hexagonal gallium monophosphide, -1.5% (11$\bar{2}$0) biaxial strain; r²SCAN; energy relative to the unstrained structure: 5.893 meV per atom; mean in-plane stress σ$_{∥}$ (positive = tensile): -2.999 GPa
tetragonal F$_{4}$Tl$_{2}$Zn [No. 139]; r²SCAN; hole eff. mass (directional harmonic avg.): 1.649 m0
orthorhombic CoPbSn [No. 46]; r²SCAN; average bond length from Pb to its 15 closest atoms: 3.218 Å
monoclinic PbSi$_{5}$ [No. 12]; HSE06; polycrystalline transverse sound velocity: 3.566 km/s; elastic Debye temperature θ$_{D}$: 414.6 K